Computed values

B20 CoSi (P213) by r2SCAN -> shear modulus 132 GPa, Young's modulus 337 GPa
Sc4N (R-3m) by r2SCAN -> energy of formation -0.87 eV per atom